compound & symmetry & system & method & remark & result \\
\hline
orthorhombic Ca2N5TaW & Cmc21, No. 36 & at 600 K & DFT-r2SCAN & - & median speed (heat carriers along the worst direction) 1.6 km/s; median lifetime (heat carriers along the worst direction) 2.0 ps \\
triclinic HgO3V & P-1, No. 2 & at 300 K & r2SCAN+rVV10 & - & cubic forces at classical thermal displacements percent of harmonic 16; four phonon percent of heat carrying phonons scattering 19; tunnelling percent of conductivity 10 \\
Sr2InSbO6 & P21/c & at 600 K & DFT-r2SCAN & - & cubic forces at classical thermal displacements percent of harmonic 21; four phonon percent of heat carrying phonons scattering 17; tunnelling percent of conductivity 28 \\
rhombohedral Ba3NaO6Pa & R-3c, No. 167 & - & DFT-r2SCAN & without LO-TO splitting & top optical phonon 651 cm-1 \\
orthorhombic Ge4Ni4Pr3 & Immm, No. 71 & - & DFT-r2SCAN & - & electron phonon coupling lambda 0.65; three lowest branches share of lambda 22 %; superconducting temperature without 4f moments 2.7 K; superconducting temperature anisotropic without 4f moments 3.2 K; superconducting temperature by McMillan's formula without 4f moments 3.0 K; superconducting temperature by Allen and Dynes formula without 4f moments 3.1 K \\
orthorhombic CaP2SrZn & Cmc21, No. 36 & at 300 K & DFT-r2SCAN & - & median free path (heat carriers) 38 nm; median speed (heat carriers) 2.8 km/s; median lifetime (heat carriers) 12 ps \\
2H-elemental silicon & - & - & HSE06 + spin-orbit coupling & - & undoped carriers of each sign (600 K) 4.6e+15 per cm³; undoped carriers of each sign (900 K) 2.1e+17 per cm³ \\
trigonal O6PdTeTi & P-31c, No. 163 & at 600 K & DFT-r2SCAN & - & cubic forces at classical thermal displacements percent of harmonic 20; four phonon percent of heat carrying phonons scattering 7; tunnelling percent of conductivity 11 \\
rhombohedral Bi2PbPo2S2 & R-3m, No. 166 & - & r2SCAN+rVV10 & - & highest phonon frequency 229 cm-1; mean phonon frequency 96 cm-1; Debye temperature of the mean phonon frequency 183 K; widest phonon gap 0 cm-1; zero point energy 17.8 meV/atom; isochoric specific heat at 298 K 0.154 J/(g K) \\
monoclinic Cu2HgSeSiTe3 & Cm, No. 8 & - & r2SCAN + spin-orbit coupling & The undoped crystal's own electrons and holes change the coefficient by 10 μV/K or more up to 10¹⁸ per cm³ at 300 K, up to 10¹⁹ at 600 K and up to 10²⁰ at 900 K, and the second set's often at heavier doping and lower temperature too. Those values, of which some even have their sign reversed, hang on the gap, and on giving electrons and holes the same relaxation time. r2SCAN usually makes a gap too narrow. HSE06 gives these bands a gap of 0.59 eV & undoped carriers of each sign (300 K) 8e+17 per cm³; undoped carriers of each sign (600 K) 5.3e+18 per cm³; undoped carriers of each sign (900 K) 1.5e+19 per cm³ \\
triclinic InPO4·H2O & P-1, No. 2 & - & DFT-r2SCAN & - & mean on site force constant (In) 277 N/m; mean on site force constant (H) 251 N/m; mean on site force constant (P) 1001 N/m; mean on site force constant (O) 389 N/m \\
rhombohedral Bi2GeS4 & R-3m, No. 166 & - & r2SCAN+rVV10 and r2SCAN & - & mean electronic permittivity 14.24 \\
Cd2GeSiP4 & I-4 & - & DFT-r2SCAN & - & vibrational free energy (50 K) 45 meV/atom; vibrational free energy (100 K) 41 meV/atom; vibrational free energy (200 K) 26 meV/atom; vibrational free energy (298 K) 1 meV/atom; vibrational free energy (600 K) -114 meV/atom; vibrational free energy (1000 K) -326 meV/atom \\
Sr2LaMoO6 & P21/c & - & r2SCAN+U & - & rms displacement at 298 K (Sr, a) 0.093 Å; rms displacement at 298 K (Sr, b) 0.090 Å; rms displacement at 298 K (Sr, c) 0.102 Å; rms displacement at 298 K (La, a) 0.082 Å; rms displacement at 298 K (La, b) 0.075 Å; rms displacement at 298 K (La, c) 0.088 Å \\
β-GaS & P63/mmc & - & r2SCAN + spin-orbit coupling & - & undoped carriers of each sign (900 K) 9.6e+14 per cm³ \\
trigonal Co2F6Sr & P-31m, No. 162 & - & r2SCAN+U and HSE06 & - & static permittivity 6 \\
chalcopyrite MgSb2Sn & - & - & DFT-r2SCAN & - & rms displacement along one axis (Mg, 0 K) 6.4 pm; rms displacement along one axis (Mg, 300 K) 14.1 pm; rms displacement along one axis (Sn, 0 K) 4.2 pm; rms displacement along one axis (Sn, 300 K) 12.1 pm; rms displacement along one axis (Sb, 0 K) 4.3 pm; rms displacement along one axis (Sb, 300 K) 12.3 pm \\
K2Zr(BO3)2 & R-3m & at 300 K & DFT-r2SCAN & - & lattice thermal conductivity (a) 4.8 W/(m K); lattice thermal conductivity (b) 4.8 W/(m K); lattice thermal conductivity (c) 2.3 W/(m K) \\
monoclinic potassium yttrium polyphosphate & C2/c, No. 15 & at 300 K & DFT-r2SCAN & - & frequency below which heat is carried in 100 nm grains (50%) 73 cm-1; frequency below which heat is carried in 100 nm grains (90%) 474 cm-1 \\
monoclinic Mn4NiO8 & C2/m, No. 12 & - & r2SCAN+U & - & highest phonon frequency 688 cm-1; highest longitudinal phonon frequency at gamma 677 cm-1; mean phonon frequency 405 cm-1; Debye temperature of the mean phonon frequency 777 K; widest phonon gap 0 cm-1; zero point energy 75.3 meV/atom \\
tetragonal FeMnS2 & P-4m2, No. 115 & at 600 K & r2SCAN+rVV10 & - & lattice thermal conductivity 4.4 W/(m K); isotopically pure lattice thermal conductivity 4.4 W/(m K); lattice thermal conductivity in 100 nm grains 3.3 W/(m K); lattice thermal diffusivity 2.1 mm²/s; isochoric heat capacity 2.13 MJ/(m³ K); heat capacity weighted anharmonic linewidth percent of frequency 3.9 \\
orthorhombic LaO9V3 & C2221, No. 20 & - & DFT-HSE06 & - & electronic permittivity 3.46; refractive index 1.86; birefringence 0.119; reflectance below the gap 0.090; electronic polarisability 22.6 Å³ per formula unit \\
HP2-silicon(IV) sulfide & - & p-type carriers & r2SCAN + spin-orbit coupling & - & Seebeck coefficient at 900 K (doping 1e+18 per cm³) 801 μV/K; Seebeck coefficient at 900 K (doping 1e+19 per cm³) 603 μV/K; Seebeck coefficient at 900 K (doping 1e+20 per cm³) 405 μV/K; Seebeck coefficient at 900 K (doping 1e+21 per cm³) 210 μV/K \\
hexagonal La5Sn3 & P63/mcm, No. 193 & - & DFT-r2SCAN & - & mean on site force constant (La) 58 N/m; mean on site force constant (Sn) 69 N/m \\